First-principles data

With DFT (PBEsol), we obtain for a (10-10)-oriented trigonal Sc₃RhCu₂ surface (space group No. 164) (7.8 Å film) an average DOS within approximately ±0.2 eV of the Fermi level of 0.853 states/eV per atom.
Calculations on a (110)-oriented cubic Sr₂Rh surface (space group No. 225) (10.2 Å film) with hybrid DFT (HSE06) yield an average DOS within approximately ±0.2 eV of the Fermi level of 0.657 states/eV per atom.
Calculations on a (10-10)-oriented hexagonal HfPdAs surface (space group No. 189) (23.0 Å film) with MS-B86bl yield an average DOS within approximately ±0.2 eV of the Fermi level of 0.582 states/eV per atom.
Calculations on a (100)-oriented tetragonal NbFeNiGa surface (space group No. 119) (5.8 Å film) with hybrid DFT (HSE06) yield an average DOS within approximately ±0.2 eV of the Fermi level of 0.667 states/eV per atom.